Within r2SCAN, Zr2Nb2CN3 in P4mm is found to have an electronic density of states near the Fermi level (within about 0.2 eV) of 0.337 states/eV per atom.
Within AM05, V2Ti in I4/mmm, no. 139 is found to have an electronic density of states near the Fermi level (within about 0.2 eV) of 1.540 states/eV per atom and an avg. Fermi velocity vF of 2.763 10⁵ m/s.